Computed values

1. monoclinic HfO₂ (P2₁/c, monoclinic), F_O-Zr_Hf complex, q = -1, 3-fold coordinated O site, host O–Hf bond lengths 2.04–2.14 Å: r2SCAN meta-GGA (remark: such values missed their lab check) initial-state O 1s BE shift vs. pristine bulk (one atom, 2.0 Å from defect center) -0.01 eV, initial-state O 1s BE shift vs. pristine bulk (one atom, 2.2 Å from defect center) -0.38 eV, initial-state O 1s core-level binding-energy shift relative to the perfect crystal, averaged over 2 atoms 2.4 Å from the defect center -0.29 eV, initial-state O 1s core-level binding-energy shift relative to the perfect crystal, averaged over 2 atoms 3.1 Å from the defect center -0.12 eV, oxygen 1s initial-state core-level shift (CLS) in binding energy with respect to the pristine crystal, for the one atom with the lower value among 2 inequivalent types 3.2 Å from the center of the defect -0.30 eV, initial-state O 1s core-level binding energy shift relative to the pristine crystal, averaged over 2 atoms at 3.2 Å from the defect center (higher value of 2 inequivalent site types at that distance) -0.06 eV
2. rhombohedral LaAlO₃ (R3̄c, rhombohedral), Ca_La-Hf_Al complex, in the q = 0 charge state: r2SCAN meta-GGA (remark: such values missed their lab check) initial-state O 1s BE shift vs. pristine bulk (one atom, 1.5 Å from defect center) 0.25 eV, initial-state O 1s BE shift vs. pristine bulk (one atom, 1.8 Å from defect center) 0.32 eV, initial-state O 1s BE shift vs. pristine bulk (one atom, 2.0 Å from defect center) 0.34 eV, oxygen 1s initial-state core-level shift (CLS) in binding energy with respect to the pristine crystal, for the one atom with the lower value among 2 inequivalent types 3.0 Å from the center of the defect -0.18 eV, initial-state O 1s core-level binding energy shift relative to the pristine crystal, averaged over 2 atoms at 3.0 Å from the defect center (higher value of 2 inequivalent site types at that distance) -0.10 eV, oxygen 1s initial-state core-level shift (CLS) in binding energy with respect to the pristine crystal, for the one atom with the lower value among 2 inequivalent types 3.2 Å from the center of the defect -0.16 eV
3. monoclinic ZrO₂, Si_Zr-Y_Zr complex, in the q = -1 charge state: r2SCAN meta-GGA (remark: such values missed their lab check) initial-state O 1s BE shift vs. pristine bulk (one atom, 0.5 Å from defect center) -0.01 eV, initial-state O 1s BE shift vs. pristine bulk (one atom, 2.6 Å from defect center) -0.41 eV, oxygen 1s initial-state core-level shift (CLS) in binding energy with respect to the pristine crystal, for the one atom with the lower value among 2 inequivalent types 2.7 Å from the center of the defect -0.05 eV, initial-state O 1s core-level binding energy shift relative to the pristine crystal for an atom 2.7 Å from the defect center (higher value of 2 inequivalent site types at that distance) 0.37 eV, initial-state O 1s core-level shift (CLS, binding-energy scale) from the perfect lattice for one atom in the shell 2.9 Å from the defect center, ranked 3rd of the shell's 3 site classes by decreasing value -0.78 eV, oxygen 1s initial-state chemical shift in binding energy, referenced to the perfect lattice, for the atom with the 2nd highest value among 3 distinct kinds lying 2.9 Å from the centre of the defect -0.47 eV
4. beta-Ga₂O₃, Re_Ga, q = +4, 4-fold coordinated Ga site, host Ga–O bond lengths 1.84–1.87 Å: r2SCAN meta-GGA (remark: such values missed their lab check) oxygen 1s initial-state core-level shift (CLS) in binding energy with respect to the pristine crystal, for the one atom with the lower value among 2 inequivalent types 1.7 Å from the center of the defect 3.58 eV, initial-state O 1s core-level binding energy shift relative to the pristine crystal for an atom 1.7 Å from the defect center (higher value of 2 inequivalent site types at that distance) 4.05 eV, initial-state O 1s core-level binding-energy shift relative to the perfect crystal, averaged over 2 atoms 1.8 Å from the defect center 3.18 eV, initial-state O 1s BE shift vs. pristine bulk (one atom, 2.3 Å from defect center) 1.64 eV, initial-state O 1s BE shift vs. pristine bulk (one atom, 2.4 Å from defect center) 2.16 eV, initial-state O 1s core-level binding-energy shift relative to the perfect crystal, averaged over 2 atoms 3.3 Å from the defect center 1.19 eV
5. HfZrO₄ (Pc, monoclinic), Mg_Hf-Y_Zr complex, polar orthorhombic phase, alternating Hf/Zr (001) layers, charge state -1: r2SCAN meta-GGA (remark: such values missed their lab check) initial-state O 1s BE shift vs. pristine bulk (one atom, 3.9 Å from defect center) -0.55 eV, initial-state O 1s BE shift vs. pristine bulk (one atom, 4.1 Å from defect center) -0.27 eV
6. MgO, B_Mg-V_O complex, in the q = +1 charge state: r2SCAN meta-GGA (remark: such values missed their lab check) initial-state O 1s BE shift vs. pristine bulk (one atom, 3.7 Å from defect center) 0.51 eV
7. low quartz (SiO₂), Hf_Si-Kᵢ complex, in the q = +1 charge state: r2SCAN meta-GGA (remark: such values missed their lab check) initial-state O 1s BE shift vs. pristine bulk (one atom, 1.0 Å from defect center) 0.64 eV, initial-state Si 2p BE shift vs. pristine bulk (one atom, 2.4 Å from defect center) 0.62 eV, initial-state O 1s BE shift vs. pristine bulk (one atom, 2.7 Å from defect center) 0.35 eV, initial-state O 1s BE shift vs. pristine bulk (one atom, 2.9 Å from defect center) 1.06 eV, initial-state O 1s BE shift vs. pristine bulk (one atom, 3.0 Å from defect center) 0.99 eV, initial-state O 1s core-level binding-energy shift relative to the perfect crystal, averaged over 2 atoms 3.1 Å from the defect center 1.12 eV
8. alpha-Al₂O₃, Ge_Al-Zn_Al complex, in the q = 0 charge state: r2SCAN meta-GGA (remark: such values missed their lab check) initial-state O 1s core-level binding-energy shift relative to the perfect crystal, averaged over 3 atoms 1.5 Å from the defect center 0.16 eV, initial-state O 1s core-level binding-energy shift relative to the perfect crystal, averaged over 3 atoms 2.7 Å from the defect center -0.24 eV, initial-state O 1s core-level binding-energy shift relative to the perfect crystal, averaged over 3 atoms 2.9 Å from the defect center 0.58 eV, initial-state O 1s core-level binding-energy shift relative to the perfect crystal, averaged over 2 atoms 4.6 Å from the defect center -0.19 eV
9. hafnon (HfSiO₄), V_O-Hᵢ complex, in the q = +1 charge state: r2SCAN meta-GGA (remark: such values missed their lab check; the H fills the vacancy) initial-state O 1s BE shift vs. pristine bulk (one atom, 2.4 Å from defect center) 0.66 eV, initial-state O 1s BE shift vs. pristine bulk (one atom, 2.5 Å from defect center) 0.59 eV, initial-state O 1s core-level binding-energy shift relative to the perfect crystal, averaged over 4 atoms 2.7 Å from the defect center 0.45 eV, initial-state O 1s core-level binding-energy shift relative to the perfect crystal, averaged over 2 atoms 2.8 Å from the defect center 0.39 eV, initial-state O 1s core-level binding-energy shift relative to the perfect crystal, averaged over 2 atoms 3.1 Å from the defect center 0.33 eV, initial-state O 1s BE shift vs. pristine bulk (one atom, 3.3 Å from defect center) 0.25 eV
10. cubic Y₂O₃, Si_Y-V_O complex, q = +1, 6-fold coordinated Y site, host Y–O bond lengths 2.25–2.33 Å: r2SCAN meta-GGA (remark: such values missed their lab check) initial-state O 1s BE shift vs. pristine bulk (one atom, 3.5 Å from defect center) 0.41 eV, initial-state O 1s BE shift vs. pristine bulk (one atom, 3.9 Å from defect center) 0.20 eV, oxygen 1s initial-state core-level shift (CLS) in binding energy with respect to the pristine crystal, for the one atom with the lower value among 2 inequivalent types 4.6 Å from the center of the defect 0.19 eV, initial-state O 1s core-level binding energy shift relative to the pristine crystal for an atom 4.6 Å from the defect center (higher value of 2 inequivalent site types at that distance) 0.27 eV
11. alpha-quartz GeO₂ (P3₁21, trigonal), V_Ge-Hᵢ complex, in the q = -3 charge state: r2SCAN meta-GGA (remark: such values missed their lab check; an unsure alignment) initial-state O 1s BE shift vs. pristine bulk (one atom, 2.1 Å from defect center) -2.59 eV, initial-state O 1s BE shift vs. pristine bulk (one atom, 2.2 Å from defect center) -3.64 eV, initial-state O 1s BE shift vs. pristine bulk (one atom, 2.5 Å from defect center) -2.70 eV, initial-state O 1s BE shift vs. pristine bulk (one atom, 2.6 Å from defect center) -2.69 eV, initial-state Ge 2p BE shift vs. pristine bulk (one atom, 3.3 Å from defect center) -2.33 eV, Ge 2p BE(defective) − BE(pristine), initial state only, 2-atom mean for the lower-valued of 2 kinds of site at 3.4 Å from the defect centre -1.85 eV